According to DFT-HSE06, an Ag dopant on a Hf site in monoclinic hafnium dioxide in P2$_{1}$/c, No. 14 (charge -2, spin 1/2, about C1 symmetry, nucleus: O with 2 Hf at 1.97 to 2.07 Å and 1 Ag at 2.07 Å, 2.07 Å from the atom with the most spin) has a net p spin on the atom (in its PAW sphere) of 0.093 electrons.

At the DFT-HSE06 level, H at an interstitial site neighboring an Y dopant on an Al site in α-aluminium oxide (charge 0, spin 1/2, about C1 symmetry, nucleus: O with 4 Al at 1.86 to 1.98 Å and 1 H at 2.01 Å, 2.01 Å from the atom with the most spin) (remark: this charge is never the stable one) shows a net p spin on the atom (in its PAW sphere) of 0.046 electrons.